Computed values

With MS2, we obtain for a sheet of Bi2Te3 (R-3m) (2 layers) an EA of 4.46 eV. As measured, Bi2Te3 (R-3m) has an electron affinity of 5.2 eV.
Calculations on the (110) zircon-type gadolinium orthovanadate surface (5.1 Å film) with PBE yield an EA of 4.47 eV.
Calculations on the (11-20) surface of Al2O3 (R-3) (7.2 Å film) with LDA yield an EA of 4.19 eV. As measured, Al2O3 (phase not stated) has an electron affinity of 1.35 eV.
Calculations on the (010) surface of GeSiO4 (P21/c) (6.6 Å film) with HSE06@PBE yield an EA of 5.23 eV.
Calculations on the (110) surface of rock-salt PbTe (Fm-3m) (4.6 Å film) with r2SCAN+rVV10 yield an EA of 3.54 eV. Experimentally, PbTe (cubic, Fm-3m) has an electron affinity of 4.6 eV (298 K).
Calculations on the (0001) surface of alpha-quartz SiO2 (P3221) (5.5 Å film) with RPBE+D3 yield an EA of 4.46 eV. Experimentally, SiO2 (amorphous) has an electron affinity of 0.9 eV (298 K).
Calculations on the (110) PbYPS surface (No. 123) (5.8 Å film) with rev-vdW-DF2 yield an EA of 3.08 eV.
Calculations on the (11-20) surface of GaAlP2 (P3m1) (7.6 Å film) with PBE+D3(BJ) yield an EA of 3.84 eV.
With PBE, we obtain for the (010) HgPb3SeTe3 surface (No. 38) (18.2 Å film) an EA of 3.84 eV.
With PBE, we obtain for the (11-20) lanthanum copper oxysulfide surface (No. 187) (8.0 Å film) an EA of 1.67 eV.
With PBEsol, we obtain for the (100) HgZnMgTe3 surface (No. 44) (4.5 Å film) an EA of 3.56 eV.
Calculations on the (010) aragonite-type lead(II) carbonate surface (7.9 Å film) with PBE yield an EA of 3.20 eV.
With PBEsol, we obtain for the (010) surface of Mg2SiO4 (Pbam) (13.2 Å film) an EA of 2.20 eV.
With HSE06@PBE, we obtain for the (010) Ge2N2O surface (No. 9) (8.1 Å film) an EA of 4.35 eV.
Calculations on the (11-20) CdPbTe2 surface (No. 166) (6.6 Å film) with PBE yield an EA of 4.44 eV.
Calculations on the (100) surface of Al3P2As (Imm2) (3.9 Å film) with PBE+D3(BJ) yield an EA of 3.91 eV.
Calculations on the (11-20) surface of Si2GeSn (P3m1) (4.1 Å film, hydrogen-capped) with LDA yield an EA of 2.93 eV.
Calculations on a (0001)-oriented slab of trigermanium tetranitride (about 8 Å thick, with P for the outermost N) with PBE+D3 yield an EA of 4.64 eV.
Calculations on a (10-10)-oriented slab of cadmium monoxide (about 12 Å thick) with HSE06@PBE yield an EA of 5.59 eV.
Calculations on the (11-20) ordered Ge0.75Si0.25 surface (No. 156) (11.9 Å film, hydrogen-capped) with HSE06 yield an EA of 3.25 eV.
With PBE, we obtain for a neutral Se-on-Te antisite (next to 1 Bi and 2 In) in a sheet of Bi2InSbTe3Se3 (20-atom cell) (remark: doubtful) an EA of 4.80 eV.
With PBE, we obtain for the (11-20) surface of LiCl (P63mc) (13.7 Å film) an EA of 1.71 eV.
Calculations on the (11-20) ordered PbS0.5Se0.5 surface (No. 166) (8.6 Å film) with HSE06 yield an EA of 3.23 eV.
Calculations on the (001) yttrium orthoniobate surface (No. 13) (13.1 Å film) with PBEsol yield an EA of 3.87 eV.